Relaxed structures from a DFT study of a C vacancy near the interface of nitrided SiO2 on the polar faces of 4H-SiC

They can include metastable forms and reference structures, such as a clean host or a free molecule. Learned potentials proposed many of the starting structures, and made any amorphous part.

A periodic cell (C82H3N13O62Si122), relaxed in HSE06:
282
Lattice="11.0972 0 0 -0.4268 11.089 0 -0.4669 -0.38 26.8402" pbc="T T T"
C 8.015 0.711 0.559
C 2.057 2.07 0.734
C 3.313 7.301 0.707
C 0.231 7.953 0.698
C 10.156 2.948 0.823
C 6.362 6.528 0.766
N 5.034 1.391 0.949
C 1.241 5.068 0.892
N 8.405 8.795 0.908
N 5.434 9.576 0.89
N 10.573 10.978 0.922
N 7.125 3.623 0.993
N 4.221 4.297 1
N 9.278 5.835 1.034
N 2.478 10.259 0.964
Si 9.759 1.143 1.329
Si 5.053 7.865 1.304
Si 10.075 9.296 1.318
Si 7.134 10.016 1.271
Si 1.605 0.333 1.381
Si 6.711 1.917 1.367
Si 3.787 2.602 1.385
Si 0.792 3.34 1.449
Si 2.972 5.529 1.45
Si 8.075 7.087 1.421
Si 2.018 8.56 1.35
Si 4.168 10.77 1.383
Si 8.805 4.148 1.456
Si 5.87 4.79 1.458
Si -0.131 6.26 1.494
C 9.717 1.144 3.231
C 5.021 7.784 3.214
C 2.02 8.509 3.245
C 10.158 9.247 3.228
C 7.164 10.038 3.192
C 1.608 0.388 3.268
C 6.744 1.873 3.251
C 3.74 2.606 3.277
C 0.775 3.343 3.316
C 8.863 4.101 3.32
C 5.884 4.841 3.32
C 2.908 5.579 3.317
C -0.089 6.299 3.344
C 8.007 7.067 3.294
C 4.173 10.746 3.265
Si 6.317 0.155 3.873
Si 3.316 0.883 3.903
Si 0.334 1.613 3.907
Si 8.442 2.365 3.9
Si 5.456 3.101 3.909
Si 2.481 3.844 3.932
Si 10.58 4.572 3.945
Si 7.585 5.34 3.937
Si 4.61 6.075 3.921
Si 1.621 6.805 3.934
Si 9.717 7.548 3.923
Si 6.727 8.309 3.87
Si 3.737 9.017 3.874
Si 0.753 9.75 3.892
Si 8.872 10.496 3.855
C 6.331 0.156 5.756
C 3.324 0.888 5.792
C 0.343 1.612 5.803
C 8.454 2.364 5.788
C 5.461 3.104 5.796
C 2.475 3.854 5.815
C 10.585 4.58 5.824
C 7.585 5.334 5.814
C 4.605 6.074 5.804
C 1.619 6.818 5.828
C 9.715 7.546 5.807
C 6.722 8.293 5.775
C 3.743 9.02 5.776
C 0.759 9.748 5.79
C 8.875 10.489 5.757
Si 1.628 0.37 6.425
Si 9.728 1.116 6.4
Si 6.748 1.874 6.404
Si 3.752 2.616 6.416
Si 0.77 3.342 6.431
Si 8.866 4.096 6.414
Si 5.876 4.834 6.427
Si 2.902 5.584 6.436
Si -0.098 6.319 6.429
Si 8.003 7.059 6.425
Si 5.019 7.795 6.418
Si 10.149 9.267 6.421
Si 7.168 10.011 6.393
Si 4.2 10.751 6.369
Si 2.044 8.547 6.453
C 4.254 10.767 8.222
C 1.646 0.351 8.323
C 9.731 1.105 8.277
C 6.755 1.887 8.288
C 3.75 2.62 8.293
C 0.768 3.337 8.317
C 8.857 4.102 8.284
C 5.863 4.832 8.314
C 2.895 5.59 8.318
C -0.104 6.327 8.305
C 7.997 7.051 8.317
C 5.008 7.788 8.306
C 10.148 9.265 8.313
C 7.175 10.004 8.283
C 2.048 8.566 8.374
Si -0.078 -0.111 8.95
Si 8.018 0.638 8.922
Si 5.048 1.403 8.894
Si 2.065 2.061 8.92
Si 10.115 2.841 8.87
Si 7.155 3.612 8.93
Si 1.181 5.101 8.907
Si 9.288 5.816 8.94
Si 6.28 6.557 8.944
Si 8.436 8.776 8.936
Si 5.474 9.504 8.9
Si 4.154 4.345 8.955
Si 3.297 7.318 8.986
Si 0.32 8.045 8.973
Si 2.625 10.302 8.984
C 10.078 2.825 10.717
C -0.157 -0.125 10.847
C 7.976 0.638 10.815
C 4.998 1.401 10.781
C 2.052 1.942 10.786
C 7.13 3.608 10.821
C 1.157 5.082 10.767
C 9.252 5.796 10.84
C 6.239 6.551 10.84
C 8.38 8.77 10.828
C 5.415 9.486 10.793
C 4.115 4.35 10.862
C 3.214 7.381 10.893
C 0.22 8.001 10.874
Si 0.735 3.278 11.155
Si 4.086 10.73 11.232
Si 9.688 1.139 11.437
Si 6.691 1.881 11.413
Si 8.854 4.059 11.436
Si 7.96 7.042 11.436
Si 7.097 10.006 11.429
Si 3.685 2.591 11.456
Si 5.843 4.824 11.476
Si 2.811 5.584 11.507
Si -0.143 6.254 11.503
Si 4.953 7.779 11.489
Si 10.062 9.261 11.485
Si 1.517 0.207 11.623
Si 1.822 8.605 11.6
C 0.706 3.308 12.876
C 4.028 10.693 13.207
C 9.688 1.162 13.333
C 6.641 1.882 13.276
C 7.963 7.053 13.301
C 7.06 10.007 13.307
C 3.655 2.604 13.36
C 8.871 4.037 13.353
C 5.875 4.828 13.389
C 2.793 5.5 13.44
C 4.929 7.728 13.412
C 1.896 8.456 13.448
C 10.067 9.301 13.399
C -0.164 6.236 13.453
C 1.518 0.405 13.566
Si 6.181 0.153 13.861
Si 0.312 1.836 13.916
Si 8.361 2.343 13.911
Si 2.18 3.727 13.884
Si -0.407 4.37 13.896
Si 7.635 5.322 13.921
Si 3.624 8.979 13.91
Si 8.752 10.546 13.934
Si 3.28 0.876 13.967
Si 5.385 3.121 13.974
Si 9.64 7.569 13.967
Si 6.66 8.267 13.958
Si 4.523 5.959 14.055
Si 1.525 6.708 14.116
Si 0.66 9.731 14.128
C 0.696 3.306 15.189
H 6.689 8.28 15.437
O 8.322 2.162 15.547
O 7.938 5.437 15.533
O 3.446 8.966 15.541
N 6.227 0.385 15.616
O 3.605 0.94 15.583
O 8.486 10.713 15.565
N 5.337 3.09 15.735
O 4.536 5.667 15.694
N 9.481 7.754 15.681
N 1.603 6.779 15.889
N 0.692 9.412 15.861
Si 7.842 0.722 16.151
Si 5.008 1.447 16.253
H 0.676 3.289 16.276
Si 2.104 8.431 16.292
Si 8.966 6.298 16.437
Si 4.993 4.481 16.727
O 10.335 5.426 16.717
Si 10.441 8.747 16.726
Si 0.583 6.24 17.2
O 7.813 0.827 17.73
O 6.101 5.157 17.712
O 3.907 3.913 17.831
O 8.194 6.749 17.752
O -0.009 7.658 17.751
O 2.567 8.418 17.817
O 9.728 9.667 17.846
O 4.859 1.488 17.869
Si 6.854 6.327 18.531
O 1.139 5.64 18.623
Si 3.97 2.559 18.732
O 5.938 7.65 18.714
O 0.259 0.637 18.808
O 2.483 1.971 18.928
Si 7.576 0.369 19.248
Si 9.982 10.471 19.218
O 5.999 10.314 19.329
Si 2.442 8.843 19.354
O 2.047 10.408 19.376
Si 1.697 0.729 19.549
O 8.971 -0.223 19.757
Si 5.507 8.816 19.753
O 7.425 5.795 19.939
Si 0.663 6.366 20.034
O 3.917 8.756 19.99
O 7.371 1.722 20.103
O 10.127 6.191 20.128
O 1.401 7.831 20.087
O 4.586 2.739 20.206
O -0.413 9.835 20.573
O 8.906 3.861 20.834
Si 8.791 5.49 20.75
O 1.4 0.88 21.146
O 6.183 8.446 21.164
Si 7.884 2.69 21.306
O 1.18 5.663 21.404
Si 5.106 2.597 21.726
Si 0.195 10.704 21.827
O 6.517 3.383 21.854
O 7.636 10.38 22.148
O 5.443 1.074 22.179
O 8.57 6.081 22.228
O 8.594 1.817 22.473
Si 6.618 9.192 22.51
O 3.976 3.119 22.739
O 10.523 0.096 22.775
O 1.252 9.948 22.797
Si 8.958 0.326 22.989
Si 1.293 5.778 23.006
O 5.36 9.826 23.29
O 7.35 8.13 23.434
O 1.836 4.367 23.54
Si 7.742 6.581 23.498
O 2.347 6.91 23.459
Si 5.3 0.244 23.561
O 6.411 5.684 23.693
O -0.087 6.122 23.759
O 3.739 0.21 23.885
Si 3.191 3.663 24.03
Si 2.038 10.366 24.158
O 8.608 0.014 24.555
O 4.592 7.315 24.675
O 6.149 0.888 24.803
O 4.203 4.681 24.771
Si 5.298 5.862 24.837
O 8.651 6.529 24.814
Si 2.998 7.525 24.793
O 2.557 9.053 24.916
O 1.527 0.143 25.14
O 2.665 2.541 25.069
Si 10.138 6.053 25.119
O -0.027 2.173 25.235
O 8.305 2.364 25.366
Si 7.618 0.873 25.522
O 10 4.475 25.495
Si 1.449 1.662 25.697
Si 9.761 2.916 25.847
O 2.564 6.725 26.144
O -0.282 7.146 26.147
O 6.11 5.88 26.225
H 0.811 4.694 26.643

A periodic cell (C82H3N13O62Si122, charge -1, net moment 1 μB), relaxed in HSE06:
282
Lattice="11.0972 0 0 -0.4268 11.089 0 -0.4669 -0.38 26.8402" pbc="T T T"
C 7.975 0.719 0.551
C 2.018 2.082 0.723
C 3.276 7.312 0.704
C 0.192 7.966 0.691
C 10.116 2.959 0.811
C 6.323 6.54 0.767
N 4.993 1.398 0.938
C 1.202 5.084 0.874
N 8.358 8.806 0.904
N 5.392 9.585 0.884
N 10.53 10.989 0.907
N 7.081 3.63 0.986
N 4.181 4.308 0.989
N 9.234 5.846 1.024
N 2.437 10.269 0.953
Si 9.714 1.152 1.32
Si 5.012 7.876 1.31
Si 1.98 8.571 1.346
Si 10.031 9.307 1.31
Si 7.089 10.025 1.275
Si 1.564 0.344 1.371
Si 6.668 1.923 1.365
Si 3.748 2.612 1.379
Si 0.754 3.357 1.434
Si 8.762 4.158 1.45
Si 2.933 5.539 1.444
Si 8.032 7.098 1.424
Si 4.126 10.778 1.381
Si 5.829 4.8 1.455
Si -0.174 6.272 1.483
C 9.662 1.152 3.211
C 6.696 1.876 3.249
C 4.978 7.796 3.217
C 1.978 8.518 3.235
C 10.108 9.258 3.214
C 7.112 10.049 3.196
C 1.562 0.402 3.25
C 3.7 2.616 3.264
C 0.734 3.362 3.291
C 8.817 4.109 3.309
C 5.842 4.852 3.315
C 2.87 5.588 3.305
C -0.134 6.311 3.327
C 7.962 7.078 3.292
C 4.128 10.754 3.258
Si 6.261 0.161 3.892
Si 3.275 0.894 3.892
Si 0.277 1.634 3.872
Si 8.391 2.373 3.898
Si 5.415 3.111 3.908
Si 2.441 3.853 3.921
Si 10.534 4.584 3.931
Si 7.543 5.349 3.937
Si 4.569 6.086 3.924
Si 1.577 6.809 3.922
Si 9.674 7.558 3.917
Si 6.683 8.319 3.879
Si 3.693 9.029 3.88
Si 0.704 9.758 3.873
Si 8.821 10.506 3.855
C 0.266 1.645 5.738
C 6.257 0.158 5.786
C 3.275 0.901 5.77
C 8.394 2.37 5.784
C 5.424 3.116 5.788
C 2.436 3.86 5.798
C 10.534 4.593 5.802
C 7.544 5.344 5.811
C 4.567 6.087 5.806
C 1.573 6.816 5.803
C 9.671 7.554 5.795
C 6.677 8.302 5.782
C 3.692 9.028 5.782
C 0.705 9.757 5.756
C 8.816 10.497 5.755
Si 1.547 0.411 6.338
Si 9.674 1.13 6.387
Si 6.692 1.878 6.425
Si 3.72 2.623 6.407
Si 0.721 3.356 6.401
Si 8.822 4.101 6.412
Si 5.839 4.844 6.433
Si 2.861 5.59 6.428
Si -0.141 6.325 6.419
Si 7.964 7.069 6.429
Si 4.974 7.81 6.435
Si 1.986 8.545 6.433
Si 10.101 9.274 6.41
Si 7.107 10.019 6.42
Si 4.115 10.757 6.423
C 1.52 0.437 8.158
C 9.673 1.117 8.259
C 6.697 1.878 8.311
C 3.736 2.629 8.274
C 0.728 3.36 8.275
C 8.822 4.1 8.28
C 5.839 4.841 8.317
C 2.866 5.595 8.304
C -0.144 6.325 8.291
C 7.967 7.06 8.318
C 4.97 7.806 8.324
C 1.976 8.551 8.321
C 10.102 9.268 8.293
C 7.099 10.011 8.312
C 4.104 10.762 8.312
Si 2.034 2.095 8.847
Si -0.12 -0.095 8.903
Si 7.983 0.643 8.938
Si 10.095 2.843 8.86
Si 7.126 3.606 8.941
Si 1.153 5.106 8.893
Si 9.26 5.816 8.936
Si 8.396 8.79 8.945
Si 2.322 10.342 8.927
Si 4.987 1.384 8.951
Si 4.132 4.348 8.954
Si 6.254 6.57 8.953
Si 3.255 7.328 8.972
Si 0.281 8.038 8.961
Si 5.373 9.532 8.964
C 2.112 1.977 10.695
C 10.114 2.814 10.704
C -0.004 -0.153 10.791
C 8.034 0.63 10.832
C 5.033 1.395 10.846
C 7.153 3.604 10.83
C 1.172 5.068 10.75
C 9.269 5.792 10.832
C 6.26 6.564 10.846
C 8.399 8.785 10.838
C 4.143 4.344 10.862
C 3.244 7.331 10.881
C 0.257 7.982 10.867
C 5.345 9.524 10.869
Si 0.782 3.248 11.13
Si 1.977 0.023 11.167
Si 9.807 1.106 11.426
Si 6.741 1.874 11.448
Si 8.889 4.047 11.428
Si 7.989 7.048 11.436
Si 3.71 2.588 11.466
Si 5.867 4.827 11.477
Si 2.833 5.556 11.496
Si -0.117 6.241 11.492
Si 4.962 7.777 11.506
Si 10.132 9.277 11.474
Si 7.103 10.016 11.462
Si 1.911 8.516 11.599
Si 4.097 10.806 11.575
C 0.776 3.28 12.853
C 9.771 1.146 13.319
C 6.717 1.874 13.319
C 8.929 4.032 13.341
C 8.012 7.046 13.301
C 7.128 10.003 13.349
C 3.71 2.589 13.385
C 5.92 4.823 13.387
C 2.836 5.489 13.43
C -0.116 6.221 13.441
C 4.975 7.718 13.425
C 10.137 9.294 13.394
C 1.966 8.446 13.462
C 4.168 10.708 13.45
C 1.631 0.376 13.662
Si 0.427 1.779 13.881
Si 8.454 2.337 13.907
Si 2.234 3.711 13.88
Si -0.341 4.34 13.874
Si 7.684 5.312 13.91
Si 8.837 10.54 13.937
Si 6.289 0.156 13.977
Si 5.444 3.116 13.986
Si 4.564 5.952 14.046
Si 9.697 7.563 13.954
Si 6.714 8.255 13.967
Si 3.692 8.969 13.974
Si 3.334 0.872 14.081
Si 1.57 6.692 14.113
Si 0.736 9.75 14.126
C 0.751 3.295 15.164
H 6.731 8.248 15.447
O 7.965 5.423 15.529
O 8.458 2.186 15.551
O 3.499 8.889 15.6
O 8.595 10.728 15.578
N 6.366 0.426 15.719
O 3.707 0.998 15.697
O 4.565 5.673 15.691
N 9.524 7.734 15.675
N 5.43 3.116 15.754
N 1.629 6.73 15.897
N 0.739 9.366 15.873
Si 7.989 0.761 16.188
Si 5.129 1.486 16.314
H 0.73 3.285 16.253
Si 2.13 8.377 16.306
Si 8.999 6.28 16.424
Si 5.027 4.494 16.723
O 10.353 5.394 16.728
Si -0.613 8.721 16.725
Si 0.603 6.205 17.201
O 6.116 5.176 17.727
O 8.233 6.739 17.744
O 7.993 0.883 17.772
O 3.927 3.924 17.82
O 0.012 7.622 17.762
O 2.585 8.354 17.84
O 4.994 1.553 17.938
O 9.767 9.64 17.856
Si 6.885 6.347 18.518
O 1.15 5.615 18.639
Si 4.019 2.588 18.741
O 5.984 7.683 18.684
O 0.295 0.624 18.81
O 2.55 1.944 18.926
Si 10.02 10.454 19.218
Si 7.649 0.388 19.256
O 6.053 10.345 19.292
Si 2.478 8.823 19.357
O 2.076 10.387 19.369
Si 1.74 0.714 19.539
Si 5.553 8.849 19.719
O 9.018 -0.245 19.796
O 7.437 5.823 19.939
Si 0.679 6.366 20.034
O 3.966 8.777 19.978
O 7.416 1.723 20.134
O 10.139 6.216 20.143
O 1.446 7.816 20.113
O 4.591 2.821 20.229
O -0.371 9.815 20.572
Si 8.799 5.517 20.754
O 8.916 3.889 20.853
O 1.434 0.868 21.139
O 6.236 8.479 21.128
Si 7.908 2.707 21.329
O 1.176 5.652 21.41
Si 5.113 2.628 21.738
Si 0.215 10.701 21.819
O 6.538 3.387 21.883
O 5.422 1.089 22.16
O 8.559 6.11 22.23
O 7.622 10.425 22.172
O 8.632 1.847 22.498
Si 6.616 9.217 22.492
O 10.535 0.094 22.759
O 3.989 3.139 22.764
O 1.259 9.945 22.802
Si 8.978 0.348 23.004
Si 1.279 5.787 23.008
O 5.325 9.828 23.24
O 7.33 8.157 23.431
Si 5.285 0.248 23.534
Si 7.723 6.607 23.494
O 2.319 6.934 23.459
O 1.832 4.383 23.552
O 6.391 5.71 23.69
O -0.106 6.124 23.756
O 3.73 0.226 23.886
Si 3.183 3.678 24.044
Si 2.03 10.381 24.163
O 8.632 0.034 24.571
O 4.57 7.333 24.664
O 6.15 0.873 24.772
O 4.191 4.699 24.787
Si 5.281 5.885 24.838
O 8.63 6.555 24.809
Si 2.977 7.541 24.794
O 2.548 9.072 24.928
O 1.506 0.162 25.126
O 2.644 2.552 25.072
Si 10.113 6.065 25.113
O -0.056 2.191 25.225
O 8.269 2.377 25.358
Si 7.604 0.876 25.518
O 9.96 4.487 25.483
Si 1.42 1.678 25.692
Si 9.726 2.929 25.839
O 2.542 6.735 26.137
O -0.308 7.16 26.137
O 6.09 5.911 26.225
H 0.78 4.717 26.626

A periodic cell (C82H3N13O62Si122, charge -1, net moment 1 μB), relaxed in HSE06:
282
Lattice="11.0972 0 0 -0.4268 11.089 0 -0.4669 -0.38 26.8402" pbc="T T T"
C 8.011 0.705 0.555
C 2.051 2.065 0.729
C 3.309 7.296 0.704
C 0.225 7.949 0.696
C 10.15 2.943 0.819
C 6.357 6.524 0.764
N 5.03 1.385 0.94
C 1.235 5.064 0.884
N 8.4 8.789 0.903
N 5.429 9.57 0.883
N 10.566 10.973 0.916
N 7.12 3.618 0.985
N 4.217 4.292 0.99
N 9.272 5.829 1.027
N 2.473 10.253 0.956
Si 9.753 1.136 1.33
Si 5.048 7.859 1.305
Si 2.013 8.555 1.349
Si 10.07 9.291 1.32
Si 7.129 10.009 1.272
Si 1.6 0.327 1.381
Si 6.706 1.912 1.366
Si 3.784 2.596 1.383
Si 0.787 3.337 1.447
Si 2.967 5.522 1.446
Si 8.07 7.081 1.422
Si 4.163 10.764 1.381
Si 8.798 4.142 1.456
Si 5.865 4.785 1.456
Si -0.138 6.254 1.491
C 9.709 1.137 3.227
C 6.739 1.867 3.245
C 5.017 7.777 3.209
C 2.014 8.502 3.238
C 10.152 9.243 3.225
C 7.159 10.032 3.188
C 1.602 0.383 3.261
C 3.736 2.6 3.268
C 0.769 3.338 3.308
C 8.856 4.094 3.316
C 5.88 4.835 3.315
C 2.904 5.571 3.307
C -0.096 6.294 3.336
C 8.002 7.062 3.291
C 4.169 10.74 3.257
Si 6.313 0.149 3.873
Si 3.311 0.877 3.899
Si 0.326 1.608 3.904
Si 8.435 2.358 3.905
Si 5.451 3.095 3.91
Si 2.477 3.836 3.928
Si 10.572 4.567 3.942
Si 7.58 5.334 3.938
Si 4.605 6.068 3.92
Si 1.615 6.795 3.928
Si 9.713 7.544 3.925
Si 6.722 8.303 3.872
Si 3.733 9.01 3.872
Si 0.749 9.744 3.893
Si 8.865 10.49 3.861
C 6.326 0.149 5.748
C 3.32 0.881 5.778
C 0.332 1.609 5.789
C 8.445 2.357 5.791
C 5.457 3.098 5.791
C 2.469 3.842 5.803
C 10.574 4.577 5.815
C 7.579 5.33 5.812
C 4.601 6.066 5.798
C 1.613 6.803 5.811
C 9.712 7.544 5.805
C 6.718 8.287 5.773
C 3.739 9.009 5.764
C 0.756 9.742 5.785
C 8.867 10.482 5.76
Si 1.622 0.371 6.42
Si 9.723 1.11 6.408
Si 6.737 1.864 6.414
Si 3.748 2.605 6.415
Si 0.76 3.338 6.423
Si 8.858 4.091 6.417
Si 5.871 4.828 6.43
Si 2.896 5.571 6.429
Si -0.102 6.314 6.427
Si 8 7.057 6.429
Si 5.013 7.788 6.421
Si 2.041 8.53 6.446
Si 10.148 9.265 6.428
Si 7.156 10.005 6.406
Si 4.193 10.742 6.367
C 4.241 10.754 8.2
C 1.639 0.363 8.296
C 9.727 1.098 8.284
C 6.738 1.873 8.296
C 3.748 2.609 8.284
C 0.755 3.34 8.297
C 8.848 4.097 8.284
C 5.861 4.826 8.312
C 2.892 5.569 8.304
C -0.109 6.325 8.3
C 7.998 7.051 8.315
C 5.005 7.779 8.303
C 2.047 8.535 8.339
C 10.15 9.267 8.319
C 7.158 9.995 8.293
Si 8.009 0.629 8.931
Si 5.021 1.369 8.914
Si 2.054 2.074 8.908
Si 10.11 2.838 8.87
Si 7.145 3.598 8.934
Si 1.177 5.098 8.902
Si 9.286 5.814 8.94
Si 6.282 6.554 8.946
Si 8.434 8.78 8.944
Si 5.437 9.504 8.927
Si -0.056 -0.106 8.957
Si 4.154 4.328 8.954
Si 3.298 7.29 8.974
Si 0.333 8.044 8.969
Si 2.601 10.279 8.967
C 10.075 2.829 10.715
C 7.986 0.626 10.82
C 4.943 1.344 10.795
C 2.03 2.069 10.761
C 7.12 3.586 10.823
C 1.153 5.103 10.761
C 9.265 5.801 10.838
C 6.263 6.55 10.839
C 8.393 8.79 10.835
C 5.32 9.497 10.813
C -0.045 -0.11 10.862
C 4.136 4.328 10.859
C 3.26 7.262 10.875
C 0.28 8.03 10.875
Si 0.719 3.324 11.155
Si 3.77 10.683 11.288
Si 9.724 1.131 11.436
Si 6.656 1.843 11.414
Si 8.848 4.055 11.432
Si 7.977 7.052 11.433
Si 7.047 10.005 11.43
Si 3.69 2.587 11.451
Si 5.851 4.821 11.471
Si 2.829 5.537 11.498
Si -0.124 6.279 11.497
Si 4.958 7.768 11.48
Si 10.113 9.287 11.485
Si 1.672 0.378 11.639
Si 1.974 8.498 11.583
C 0.7 3.318 12.88
C 9.692 1.164 13.329
C 6.637 1.872 13.282
C 8.87 4.04 13.35
C 7.972 7.056 13.3
C 7.06 10.006 13.314
C 4.036 10.688 13.295
C 3.653 2.6 13.368
C 5.879 4.826 13.387
C 2.798 5.491 13.437
C -0.159 6.243 13.449
C 4.934 7.719 13.409
C 10.081 9.308 13.399
C 1.918 8.444 13.454
C 1.522 0.434 13.607
Si 6.171 0.141 13.879
Si 0.31 1.845 13.928
Si 8.36 2.342 13.898
Si 2.179 3.726 13.886
Si -0.409 4.379 13.893
Si 7.636 5.325 13.914
Si 3.643 8.979 13.934
Si 8.757 10.547 13.924
Si 3.29 0.873 14.01
Si 5.385 3.117 13.97
Si 4.527 5.959 14.046
Si 9.65 7.576 13.958
Si 6.662 8.264 13.952
Si 1.531 6.704 14.111
Si 0.68 9.739 14.11
C 0.687 3.327 15.193
H 6.693 8.267 15.433
O 8.335 2.17 15.539
O 7.933 5.444 15.531
N 6.244 0.393 15.641
O 3.607 0.973 15.636
O 3.474 8.912 15.57
O 8.499 10.717 15.562
N 5.353 3.098 15.738
O 4.54 5.673 15.693
N 9.492 7.756 15.678
N 1.599 6.754 15.894
N 0.714 9.399 15.853
Si 7.861 0.731 16.146
Si 5.03 1.459 16.267
H 0.666 3.312 16.28
Si 2.112 8.402 16.288
Si 8.962 6.305 16.43
Si 4.996 4.485 16.718
O 10.319 5.424 16.737
Si 10.459 8.745 16.715
Si 0.575 6.232 17.199
O 7.854 0.84 17.731
O 6.1 5.159 17.716
O 8.189 6.763 17.747
O 3.909 3.921 17.83
O -0.009 7.654 17.754
O 2.56 8.393 17.825
O 9.75 9.674 17.837
O 4.897 1.51 17.891
Si 6.851 6.333 18.522
O 1.131 5.635 18.629
Si 3.984 2.571 18.731
O 5.932 7.654 18.711
O 0.261 0.65 18.816
O 2.501 1.969 18.932
Si 7.589 0.371 19.237
Si 9.989 10.474 19.21
Si 2.441 8.838 19.35
O 6.006 10.321 19.318
O 2.043 10.404 19.369
Si 1.706 0.731 19.545
Si 5.507 8.826 19.742
O 8.976 -0.233 19.758
O 7.422 5.802 19.933
Si 0.66 6.37 20.031
O 3.918 8.77 19.989
O 7.38 1.718 20.106
O 10.123 6.202 20.133
O 1.406 7.83 20.1
O 4.587 2.764 20.213
O -0.407 9.836 20.568
Si 8.787 5.495 20.744
O 8.906 3.866 20.83
O 1.411 0.878 21.146
O 6.186 8.455 21.153
Si 7.89 2.69 21.304
O 1.172 5.659 21.403
Si 5.109 2.603 21.727
Si 0.2 10.704 21.82
O 6.525 3.38 21.86
O 7.636 10.385 22.149
O 5.441 1.075 22.173
O 8.563 6.078 22.226
O 8.606 1.82 22.471
Si 6.618 9.195 22.502
O 3.983 3.12 22.747
O 10.527 0.093 22.77
O 1.254 9.945 22.793
Si 8.963 0.328 22.989
Si 1.287 5.776 23.003
O 5.357 9.825 23.281
O 7.345 8.13 23.426
O 1.836 4.366 23.535
Si 7.736 6.581 23.494
O 2.338 6.912 23.456
Si 5.3 0.244 23.554
O 6.404 5.685 23.689
O -0.093 6.116 23.758
O 3.739 0.211 23.88
Si 3.188 3.663 24.032
Si 2.037 10.367 24.154
O 8.612 0.014 24.553
O 4.587 7.315 24.664
O 6.151 0.883 24.795
O 4.197 4.684 24.773
Si 5.293 5.864 24.836
O 8.646 6.529 24.808
Si 2.993 7.524 24.79
O 2.557 9.054 24.91
O 1.523 0.144 25.13
O 2.659 2.539 25.066
Si 10.131 6.049 25.118
O -0.031 2.172 25.23
O 8.301 2.36 25.36
Si 7.618 0.868 25.523
O 9.99 4.471 25.487
Si 1.443 1.66 25.697
Si 9.755 2.912 25.847
O 2.561 6.724 26.138
O -0.288 7.143 26.142
O 6.106 5.885 26.22
H 0.806 4.69 26.635
